Experiment gives unstrained CuHfSi2 (AsCuSiZr type, P4/nmm) a = 3.732, c = 8.99 Å (X-ray diffraction). Calculations on CuHfSi2 [P4/nmm] (-1.2% biaxial strain in the (001) plane) with r2SCAN yield a lattice constant a of 3.619 Å, a cell parameter along the c axis of 9.087 Å, a density of 8.322 g/cc, an average nearest-neighbor distance ⟨d_NN⟩ of 2.507 Å, a d_min(Hf–first shell) of 2.705 Å and a first-shell Hf bond distance (max.) of 3.028 Å.
Calculations on V3Ta2WC6 [P4mm] with r2SCAN yield a formation energy from the elements of -0.49 eV per atom.
With LDA, we obtain for PbSn2Si [C2] a Debye temperature from elastic constants of 227.2 K.
Calculations on Ag2AuTi [I4/mmm] with PBEsol yield a density of electronic states g(E) within roughly 0.2 eV on either side of the Fermi level of 0.828 states/eV per atom, a Fermi-surface average of v_F of 2.678 10⁵ m/s, a spin polarization ratio near the Fermi energy of 5.13 %, a G_VRH of 45.87 GPa, a polycrystalline Young's modulus (Hill) of 124.4 GPa and an elastic modulus C11 of 180.2 GPa.